DFT results

At the scalar-relativistic Hartree-Fock level, an isolated pair of neutral In and Hf atoms (lowest electronic state found, relative to the separate atoms) (remark: not checked against measurements) shows an interatomic potential energy U(r) at r = 0.9 Å of 422.4 eV and an interatomic potential energy U(r) at r = 1 Å of 265.7 eV.
According to scalar-relativistic MP2, an isolated neutral H–O atom pair (state: lowest found, energy reference: free atoms) (remark: not checked against measurements) has an interatomic potential energy U(r) at r = 0.25 Å of 147.2 eV, an interatomic potential energy U(r) at r = 0.3 Å of 96.30 eV, an interatomic potential energy U(r) at r = 0.35 Å of 63.39 eV, an interatomic potential energy U(r) at r = 0.4 Å of 41.52 eV, an interatomic potential energy U(r) at r = 0.45 Å of 26.72 eV and an interatomic potential energy U(r) at r = 0.5 Å of 16.57 eV.
At the scalar-relativistic ωB97M-V level, an isolated neutral K–Sr atom pair (state: lowest found, energy reference: free atoms) (remark: not checked against measurements) shows an interatomic potential energy U(r) at r = 1.2 Å of 71.54 eV, an interatomic potential energy U(r) at r = 1.3 Å of 51.09 eV, an interatomic potential energy U(r) at r = 1.4 Å of 37.10 eV, an interatomic potential energy U(r) at r = 1.5 Å of 27.18 eV, an interatomic potential energy U(r) at r = 1.6 Å of 20.07 eV and an interatomic potential energy U(r) at r = 1.8 Å of 11.34 eV.
At the scalar-relativistic LDA level, an isolated pair of neutral Mg and Ta atoms (lowest electronic state found, relative to the separate atoms) (remark: not checked against measurements) shows an interatomic potential energy U(r) at r = 0.25 Å of 8321.6 eV, an interatomic potential energy U(r) at r = 0.3 Å of 5284.4 eV, an interatomic potential energy U(r) at r = 0.35 Å of 3511.1 eV, an interatomic potential energy U(r) at r = 0.4 Å of 2432.9 eV, an interatomic potential energy U(r) at r = 0.45 Å of 1736.8 eV and an interatomic potential energy U(r) at r = 0.5 Å of 1260.6 eV.